Computed values

Formula & Symmetry & measured & Theory & Remark & Enthalpy of formation [eV/atom] \\
\hline
BaSrMg2 & No. 8 & - & PET-MAD-S 1.6 (machine-learned potential) & - & -0.02 \\
HfZrTi3MoN6 & No. 8 & - & PBEsol+SOC & doubtful: it includes the strain energy of another functional's geometry & -1.64 \\
HfZrS3Se & No. 8 & - & PET-OMat-S+D3(BJ) (machine-learned potential) & - & -1.60 \\
La2Pd4AsP3 & No. 38 & - & LDA & - & -1.04 \\
Sn3GeC4 & No. 6 & - & rev-vdW-DF2 & doubtful: it includes the strain energy of another functional's geometry & 0.75 \\
Mo4S3Se2Te3 & Pm & - & PBE+D3(BJ) & - & -0.64 \\
Ru2Si & No. 62 & - & MACE-MPA-0 (machine-learned potential) & - & -0.40 \\
marcasite-type NaO2 & - & NaO2 (Fm-3m): formation enthalpy = -260.2 kJ/mol (298 K) & GGA-PBEsol & - & -0.79 \\
Ti2InN3 & P-3m1 & - & SevenNet-0 (machine-learned potential) & - & -0.99 \\
InScO3 & No. 12 & - & GGA-PBE & - & -2.49 \\
Cr4MoW3N8 & No. 164 & - & GGA-PBE & doubtful & -0.35 \\
Cs4Sb3P3 & No. 8 & - & PET-OMat-S (machine-learned potential) & - & -0.40 \\